{"compound": "CH3O adsorbed on Ir(211) precovered with 1.8 CH2CHCH2 per nm²", "system": "1.09 nm² cell", "method": "optB88-vdW//rev-vdW-DF2", "remark": "the same calculation in rev-vdW-DF2 missed its lab check on clean surfaces", "formation energy (against CH4(g), H2O(g) and H2(g)) [eV]": 0.31, "change in adsorption energy from the clean surface (positive if weaker) [eV]": 0.13}
{"compound": "adsorbed O atom on CO-precovered Rh(211), CO precoverage 9.4 × 10¹⁴ cm⁻²", "system": "surface cell area 1.07 nm²", "method": "RPBE//rev-vdW-DF2", "remark": "the same calculation in rev-vdW-DF2 missed its lab check on clean surfaces", "formation energy (against H2O(g) and H2(g)) [eV]": 1.65, "change in adsorption energy from the clean surface (positive if weaker) [eV]": 1.28}
{"compound": "PFO adsorbed on the Pt (111) facet", "method": "rev-vdW-DF2", "remark": "this method missed its lab check", "formation energy (against H2O(g), PH3(g), HF(g) and H2(g)) [eV]": -2.36}
{"compound": "B_i near the SiO2/Si3N4 interface", "system": "1.1 Å into the amorphous Si3N4 from interface 2, bonded to 1 N + 2 O at charge +3, bonded to 1 N + 1 O + 1 Si at charge -1, Fermi level at the VBM of amorphous Si3N4, against α-rhombohedral B", "method": "HSE06", "remark": "one site in one model; includes a wider rearrangement of the stack; its rebonding leaves an atom further out short of a bond; not checked against measurements", "formation energy (charge +3) [eV]": -2.17}
{"compound": "Co(CH3CH(CH3)NC(CH2)NCH(CH3)CH3)(iPr-amd) adsorbed on Co/Si-terminated CoSi2(110)", "system": "iPr-amd: N,N'-diisopropylacetamidinate", "method": "optB88-vdW//rev-vdW-DF2", "remark": "the same calculation in rev-vdW-DF2 missed its lab check", "formation energy (against Co(s), CH4(g), NH3(g) and H2(g)) [eV]": 12.09}
{"compound": "interstitial C near the interface of nitrided SiO2 on the polar faces of 4H-SiC", "system": "0.6 Å into the amorphous SiO2 from interface 2, the C face, (000-1), of 4H-SiC against nitrided SiO2, bonded to 2 C at charge +2, bonded to 1 C + 3 Si at charge -2, Fermi level at the VBM of 4H-SiC, against graphite", "method": "HSE06", "remark": "one site in one model; its depth differs with its charge; not checked against measurements", "formation energy (charge -2) [eV]": 9.39}
{"compound": "RuO/RuAl(110) with mixed Al/Ru termination", "method": "RPBE//rev-vdW-DF2", "remark": "the same calculation in rev-vdW-DF2 missed its lab check; some starts fell apart, so it may be short-lived", "formation energy (against Ru(s), H2O(g) and H2(g)) [eV]": 1.30}
{"compound": "H interstitial adjacent to the In-terminated InP(001)/Al2O3 interface", "system": "0.3 Å into the InP from interface 2, the lower cation-terminated (001) face of InP against Al2O3, bonded to 1 O at charge +1, bonded to 1 O at charge -1, Fermi level at the VBM of InP, against H2 molecules", "method": "r2SCAN", "remark": "one site in one model; includes a wider rearrangement of the stack; not checked against measurements", "formation energy (charge +1) [eV]": -1.22}